Within PBEsol, at 300 K with vibrations, In4IrCa (space group Pmma) is found to have a volume at 300 K with vibrations by PBEsol of 22.96 Å³ per atom.

Th2CN (space group I41/amd) was studied in PBEsol, at 300 K with vibrations, where its volume at 300 K with vibrations by PBEsol equals 17.94 Å³ per atom.

Within PBEsol, at 300 K with vibrations, SmCu2Ge2 (space group I4/mmm) is found to have a volume at 300 K with vibrations by PBEsol of 16.91 Å³ per atom.

Within PBEsol, at 300 K with vibrations, Ag2YbSi2 (space group I4/mmm) is found to have a volume at 300 K with vibrations by PBEsol of 18.23 Å³ per atom.

Within PBEsol, at 300 K with vibrations, LuNi2Pb (space group Fm-3m) is found to have a volume at 300 K with vibrations by PBEsol of 16.65 Å³ per atom.

Within PBEsol, at 300 K with vibrations, Tl4TmNa3 (space group Im-3m) is found to have a volume at 300 K with vibrations by PBEsol of 25.98 Å³ per atom.

Within PBEsol, at 300 K with vibrations, Al3VB4 (space group R-3m) is found to have a volume at 300 K with vibrations by PBEsol of 10.37 Å³ per atom.

Within PBEsol, at 300 K with vibrations, CaB2C6 (space group P6/mmm) is found to have a volume at 300 K with vibrations by PBEsol of 11.50 Å³ per atom.